With r2SCAN+rVV10, we obtain for an F atom (bonded to Al of the surface; accepting an H bond from O; one of 2 alike) of reacted ClF3 (split into ClFO (with O from the slab, with no bond to the surface) and 2 × F (on Al)) on amorphous Al2O3 with 7.2 OH per nm² (coverage 0.90 per nm²) (remark: one small patch, and a learned potential made the glass; the surface is metastable, as it has a lower form; other products may be lower) a bond length F-Al (to the surface) of 1.87 Å, a hydrogen-bond length from H to its acceptor (accepted from O) of 2.11 Å and a height above the adsorbate-free surface's top heavy atom of -1.7 Å.